Formula, Case, Theory, Remark, Hole conductivity effective mass [m_e], Drude plasma frequency [eV]
AlP (F-43m) with Mg replacing 1.56% of the Al atoms (3.8×10²⁰ cm⁻³), "periodic dopants in the neutral charge state, lattice vectors of the r2SCAN-relaxed undoped host, spin-orbit effects omitted", TASK on r2SCAN geometries, the same calculation in HSE06 missed its lab check, 0.729, 0.848
P-4m2 phase of InAlP2 with cadmium substituted for 6.25% of its indium atoms (6.8×10²⁰ dopants per cm³), "ordered alloy, periodic dopants in charge state q = 0, undoped lattice parameters from r2SCAN, w/o SOC", LAK on r2SCAN geometries, the same calculation in HSE06 missed its lab check, 0.730, 1.13
"P-substituted γ-InSe (R3m, 6.25% P on the Se site, 1.1×10²¹ cm⁻³)", "bulk layered host, neutral dopants in periodic supercell geometry at the site neighboring 3 In (bottom half of the layer in z), lattice held at undoped r2SCAN+rVV10 values, site sym. 3m, w/o SOC", r2SCAN on r2SCAN+rVV10 geometries, "the same calculation in HSE06 missed its lab check; another form is close in energy, and other methods may prefer it; the mass is rough, as the band is strongly mixed", 0.688, 1.46
HfS2 (P-3m1) with 5.56% of the S sites occupied by N (1.7×10²¹ cm⁻³), "bulk layered host at its undoped r2SCAN+rVV10 lattice constants, regularly spaced neutral dopants, without spin-orbit effects", LAK on r2SCAN+rVV10 geometries, the same calculation in HSE06 missed its lab check, 1.08, 1.45
Si3Ge (P-4m2) with Tl on 2.08% of the Si sites (7.5×10²⁰ cm⁻³), "ordered alloy, periodic array of neutral dopants, site beside 2 Si and 2 Ge, at the undoped r2SCAN lattice, site symmetry mm2, no spin-orbit coupling", TASK on r2SCAN geometries, "the same calculation in HSE06 missed its lab check; another form is close in energy, and other methods may prefer it; the mass is rough, as the band is strongly mixed", 0.335, 1.76
"AlAs:Mg (F-43m, [Mg] = 1.4×10²¹ cm⁻³, 6.25% of the Al sublattice)", "periodic dopants in the neutral charge state, lattice vectors of the r2SCAN-relaxed undoped host, spin-orbit effects omitted", TASK on r2SCAN geometries, the same calculation in HSE06 missed its lab check, 0.626, 1.73
AlAs (F-43m) with Be replacing 3.12% of the Al atoms (6.8×10²⁰ cm⁻³), "periodic dopants in the neutral charge state, lattice vectors of the r2SCAN-relaxed undoped host, spin-orbit effects omitted", HSE06 on r2SCAN geometries, this method missed its lab check, 0.527, 1.34